First-principles data

hexagonal delafossite YCuO2 by GW (G₀W₀@r²SCAN) => calculated min. direct gap 4.36 eV, calculated energy gap including spin-orbit interaction 4.20 eV, calculated SOC-corrected minimum direct gap 4.32 eV; vs measured: YCuO2 (phase not stated): optical gap = 3.5 eV
pyrochlore yttrium dititanate (Fd-3m, cubic), using the r²SCAN-relaxed structure by G₀W₀@r²SCAN => calculated band gap 4.6 eV
selenious anhydride (P2_12_12_1, orthorhombic) by r²SCAN+rVV10 => r.m.s. amplitude of vibration of selenium parallel to the a axis at 298 K 0.109 Å, rms displacement of Se along the b axis at 298 K 0.104 Å, rms displacement of Se along c at 298 K 0.095 Å, r.m.s. amplitude of vibration of oxygen parallel to the a axis at 298 K 0.133 Å, rms displacement of O along the b axis at 298 K 0.131 Å, rms displacement of O along c at 298 K 0.127 Å
strontium nickelate (P6_3mc, hexagonal), holes by HSE06 + SOC => absolute Seebeck coefficient S(T = 600 K) at doping level N = 1e+18 cm⁻³ 789 μV K⁻¹, absolute Seebeck coefficient S(T = 600 K) at doping level N = 1e+19 cm⁻³ 591 μV K⁻¹, absolute Seebeck coefficient S(T = 600 K) at doping level N = 1e+20 cm⁻³ 397 μV K⁻¹, absolute Seebeck coefficient S(T = 600 K) at doping level N = 1e+21 cm⁻³ 225 μV K⁻¹